Calculated properties

Formula  Symmetry  Case  Functional  Remark  Result  lab value
SiC  P3m1  Be substituting for Si (site 1 of 5), 20% Be  rMS-RPBEl  -  calculated width of the largest electronic gap close to EF 0.783 eV; calculated gap between the highest occupied and lowest unoccupied levels 0.000 eV  undoped SiC (phase not stated): band gap 3.0 eV (300 K, hexagonal polytype, c = 15.117 A)
Nb5Ga2Sb  I4/mcm, no. 140  -  r2SCAN+SOC  -  electronic density of states near the Fermi level (within about 0.4 eV) 0.321 states/eV per atom  -
Fr4HgAsP  P21/m, no. 11  -  hybrid DFT (HSE06)  -  volume 49 Å³ per atom  -
W4Mo5(110) surface  I4/mmm, no. 139  20.0 Å thick  hybrid DFT (HSE06)  doubtful  electronic density of states near the Fermi level (within about 0.2 eV) 0.445 states/eV per atom  -
Ba2In2O5(001) surface  C2/m, no. 12  5.9 Å thick  SCAN+rVV10  doubtful: it includes the strain energy of another functional's geometry  E_surf 1.3 J/m²  -
La2PbI2  R-3m, no. 166  neutral vacancy on the lead sublattice, supercell size: 35 atoms  DFT (LDA)  doubtful  calculated width of the largest electronic gap close to EF 0.204 eV  -
Li2CuO2  C2/m, no. 12  nitrogen substituting for oxygen, substitution level 1/12  r2SCAN0  -  calculated gap between the highest occupied and lowest unoccupied levels 2.248 eV; cell spin magnetic moment 5 Bohr magnetons; highest spin moment of any atom 0.747 Bohr magnetons  -
D022 VPt3  I4/mmm, no. 139  zirconium substituting for platinum (site 2 of 2), substitution level 1/27  MS0  doubtful: it includes the strain energy of another functional's geometry  ΔE_sub -1.2 eV  -
Sn3Ge2  Imma, no. 74  -  GFN1-xTB (tight binding)  -  transverse elastic wave velocity in the polycrystal 1.776 km/s; θD from the mean sound velocity 193.0 K  -
BeTlSbCl6  P3, no. 143  -  hybrid DFT (HSE06)  -  electron band mass 1.33 m0  -
Sc3TiN4  Cmmm, no. 65  neutral titanium antisite on the scandium site (site 1 of 2), supercell size: 32 atoms  hybrid DFT (HSE06)  -  electronic density of states near the Fermi level (within about 0.4 eV) 0.174 states/eV per atom  -
PdAu3Cu3Sn5  Cm  neutral Cu vacancy (next to 1 Au, 1 Cu, 1 Pd and 5 Sn), 36-atom cell, from the pure elements  PET-OMat-S (machine-learned potential)  -  E_form 0.4 eV  -
Ti2MoGa2  P4/mbm, no. 127  -  BEEF-vdW  -  electronic density of states near the Fermi level (within about 0.2 eV) 0.669 states/eV per atom  -
BaSr3Si8  P-3m1, no. 164  -  WC  doubtful: it includes the strain energy of another functional's geometry  formation energy -0.4 eV/atom  -
Hf2GeSb  P63/mmc, no. 194  gallium substituting for germanium, substitution level 1/8  DFT (PBEsol)  -  electronic density of states near the Fermi level (within about 0.4 eV) 0.481 states/eV per atom  -
PdWP2  P63/mmc  Bi substituting for P, 1 in 16  hybrid DFT (HSE06)  -  electronic density of states near the Fermi level (within about 0.4 eV) 0.209 states/eV per atom  -
Al3B2As5  Cm, no. 8  germanium substituting for arsenic (next to 2 Al and 2 B), substitution level 1/25  DFT (PBEsol)  doubtful  ΔE_sub 1.1 eV  -
Cu3Al  P63/mmc, no. 194  -  r2SCAN+D3(BJ)-ATM  -  electronic density of states near the Fermi level (within about 0.2 eV) 0.293 states/eV per atom  -
CrAs2  Pnn2, no. 34  neutral oxygen interstitial defect, in the arsenic-rich limit, using a cell of 36 atoms  hybrid DFT (HSE06)  doubtful: it includes the strain energy of another functional's geometry  E_form -0.3 eV  -
Rb2CoSe2  Ibam, no. 72  manganese substituting for cobalt, substitution level 1/6  DFT (r2SCAN)  not the ground state  cell spin magnetic moment 20 Bohr magnetons; highest spin moment of any atom 4.405 Bohr magnetons  -
Pd2Bi  Cmc21  (110) surface, 10.1 Å film  hybrid DFT (HSE06)  -  calculated energy band gap 0.0 eV  bulk Pd2Bi (B8_1, P63/mmc): band gap 0 eV (a metal, no gap)
Pd5Au7  C2/m  -  r2SCAN+SOC  -  electronic density of states near the Fermi level (within about 0.4 eV) 0.584 states/eV per atom  -
Nb5CrCN5  Pm  Ta substituting for Nb (site 2 of 5), 1 in 10  DFT (PBEsol)  not the ground state  electronic density of states near the Fermi level (within about 0.4 eV) 0.440 states/eV per atom; near-EF spin polarization 7.12 %; cell spin magnetic moment 5.654 Bohr magnetons; highest spin moment of any atom 2.438 Bohr magnetons  -
beta-MoGe2  -  rhenium substituting for germanium, substitution level 1/18  MS2  -  electronic density of states near the Fermi level (within about 0.4 eV) 0.384 states/eV per atom  -
MnRhAsO  P4/nmm, no. 129  chlorine substituting for oxygen, substitution level 1/8  DFT (r2SCAN)  -  electronic density of states near the Fermi level (within about 0.4 eV) 0.176 states/eV per atom; cell spin magnetic moment 0.097 Bohr magnetons; highest spin moment of any atom 4.083 Bohr magnetons  -
AuAgS4  P2/c, no. 13  neutral vacancy on the silver sublattice, 24-atom simulation cell, with respect to the elemental phases  r2SCAN-L  -  E_form 0.8 eV  -
LaY2Sc2(101) surface  P4/mbm, no. 127  11.5 Å thick  DFT (PBEsol)  -  E_surf 1.1 J/m²  -
In2GaAl3P6  Pm, no. 6  neutral vacancy on the aluminum sublattice (site 1 of 3), supercell size: 24 atoms  PBEsol+SOC  doubtful: the moment doesn't fit the electron count, so bands are partly filled on this k-mesh  cell spin magnetic moment 0.604 Bohr magnetons; highest spin moment of any atom 0.182 Bohr magnetons; largest absolute orbital contribution to an atom's magnetic moment 0.001 Bohr magnetons  -
Ga6As3P2Sb  Cm, no. 8  -  hybrid DFT (HSE06)  -  calculated energy band gap 0.8 eV  -
Fe4Pd5  I4/mmm, no. 139  -  optB88-vdW  -  electronic density of states near the Fermi level (within about 0.2 eV) 1.016 states/eV per atom; near-EF spin polarization -65.25 %; highest spin moment of any atom 2.869 Bohr magnetons  -
Ag3Cu2(10-11) surface  R-3m, no. 166  12.0 Å thick  DFT (LDA)  -  electronic density of states near the Fermi level (within about 0.2 eV) 0.292 states/eV per atom  -
Fe3Pt  P63/mmc  (0001) surface, 14.9 Å film  SevenNet-0 (machine-learned potential)  -  E_surf 1.4 J/m²  -